CsRb2TlBi2 [Ibam]; r2SCAN+rVV10; formation enthalpy -0.40 eV/atom
Ca5Au2Sb [I4/mcm]; DFT-r2SCAN; formation enthalpy -0.84 eV/atom